Calculated properties

Compound  System  Functional  Remark  Shift of the vacuum level from the unmodified surface (against the potential deep in the slab) [eV]
tetragonal SrTiO3(001) (TiO2 termination), clean at the outset, after O→F exchange of 9.9 O per nm² with 2 F per O removed  lateral cell area of 1.21 nm²  RPBE//r²SCAN+rVV10  a rebuilt layer, which a real surface needn't reach; the slab may be too thin  0.77